First-principles data

Bi4Sb2Te6S3, sheet by PET-OMAD-S (machine-learned potential) => alloy formation energy referenced to the corresponding Bi4Sb2Te9 and Bi4Sb2S9 sheets 27.30 meV atom⁻¹